First-principles data

When a neutral zirconium-site vacancy in ordered Hf0.5Zr0.5Al2 (space group F-43m, #216) (24 atoms per supercell) is calculated with PBEsol, the electronic density of states near the Fermi level (within about 0.4 eV) is 0.413 states/eV per atom. We ran r2SCAN on a neutral O vacancy in BaIr2O6 (space group P-31m) (27-atom cell) and found that its average outward breathing displacement of the defect's nearest neighbours is -0.039 Å and its maximum host-atom displacement is 0.233 Å. We ran PBEsol+DMFT on boron-site gallium (7-fold site) in iron tetraboride (space group P6_3/mmc, #194) (1/32 substitution) and found that its largest lasting magnetic moment of any d shell in the paramagnetic regime is 0.677 μB and its max. instantaneous d moment is 1.816 μB. We ran r2SCAN on the (1 1 0) face of Sc3Ni2Ga (space group P4/mmm, #123) (t_film = 6.7 Å) and found that its work function φ is 3.71 eV. When Ti2NbMoC4 (space group R-3m, #166) is calculated with PET-OMAD-S (machine-learned potential), the V/N is 10.2 A^3/atom. We ran PBEsol on Mg2GaAl2 (space group P2/m, #10) and found that its minimum interatomic distance is 2.682 Å. We ran PBEsol on TiNb (space group P4/nmm, #129) and found that its electronic density of states near the Fermi level (within about 0.2 eV) is 1.671 states/eV per atom and its average Fermi velocity is 3.274 10⁵ m/s. When Hf7ZrFe2Ni2As4 (space group Cm) is calculated with r2SCAN, the E_f is -0.72 eV atom⁻¹. When sodium-site cadmium in CsNa2TaS4 (space group I-42m, #121) (1/8 substitution) is calculated with r2SCAN, the unit-cell parameter a is 7.247 Å, the unit cell dimension c is 8.982 Å, the mean dopant–neighbour distance over the 4 closest atoms is 2.722 Å and the per-atom volume change ΔV/V_0 is -0.493 %. When the (11-20) face of Zr4Sb2AsP (space group P-3m1, #164) (t_film = 9.6 Å) is calculated with HSEsol (remark: doubtful: it includes the strain energy of another functional's geometry), the surface energy is 1.73 J m-2. We ran PBEsol on a neutral arsenic-on-nickel antisite in Mg2Ni3As (space group R-3m, #166) (24 atoms per supercell) and found that its electronic density of states near the Fermi level (within about 0.4 eV) is 0.464 states/eV per atom. When neutral interstitial arsenic in Pb4AsI5 (space group P-1, #2) (supercell size: 30 atoms, reference: pure elements) is calculated with r2SCAN (remark: doubtful), the formation enthalpy is 1.15 eV. When Mg8Pd2Sn3 (space group Cmmm, #65) is calculated with PBEsol, the electronic density of states near the Fermi level (within about 0.4 eV) is 0.328 states/eV per atom, the G_H is 21.66 GPa, the VRH Young's modulus is 57.23 GPa, the Poisson's ratio (Voigt–Reuss–Hill average) is 0.321, the speed of sound (longitudinal, polycrystalline) is 4.299 km s⁻¹ and the transverse acoustic velocity v_T in polycrystalline form is 2.208 km s⁻¹. We ran PET-MAD-S 1.6 (machine-learned potential) on Au3Ag2In2 (space group C2/m, #12) and found that its V/N is 18.8 A^3/atom. We ran r2SCAN+rVV10 on tin-site platinum in Cu3Sn (space group P6_3/mmc, #194) (1/6 substitution) and found that its electronic density of states near the Fermi level (within about 0.4 eV) is 0.293 states/eV per atom. We ran HSE06 on a (11-20) slab of Mg2Pd3Sb (ca. 9 Å thick, in the ordered crystal's own setting) and found that its electronic density of states near the Fermi level (within about 0.2 eV) is 0.281 states/eV per atom.